Calculated properties

compound & symmetry & system & theory & remark & result \\
\hline
Ag4SrSb2 & R-3m & constrained to the Ag4SrAs2 lattice & HISS & - & computed band gap Eg 0.00 eV \\
Cs2Li2ThO4 & C2/m & - & DFT-r2SCAN & - & crystal density 6.070 g cm⁻³; average distance from each atom to its closest neighbor 2.255 angstrom; a 12.97 angstrom; unit cell dimension b 3.678 angstrom; lattice parameter c 7.050 angstrom; cell angle beta (conventional cell) 110.5 ° \\
Nb3Co2Al3 & P-62m & - & DFT-r2SCAN & - & magnetization M 0.28 μB/atom \\
KNaCdTe2 & I-4m2 & - & DFT (LDA) & - & volume 30.6 Å³ per atom \\
HInS2 & R3m & - & rMGGAC & doubtful: the run may have ended in a false, metastable or unconverged electronic or spin state & me* 0.30 m₀ \\
LaCo2Al & R-3m & constrained to the LaPd2Al lattice & HSE12s & - & magnetization M 1.02 μB/atom \\
AgZn2AlS2O2 & Fmm2 & - & DFT-r2SCAN & - & directional harmonic mean hole mass ⟨1/mh*⟩⁻¹ 0.691 m₀; highest Γ-point phonon frequency of the simulation cell 716.2 1/cm; ΔE_mix vs. I-42m AgZn2AlS4 and I-42m AgZn2AlO4 64.82 meV atom⁻¹ \\
Ni3Ge & P63/mmc & on the lattice of Ni3Sn & r2SCAN+SOC & - & N(E) within ~0.2 eV of EF 0.816 states/eV per atom \\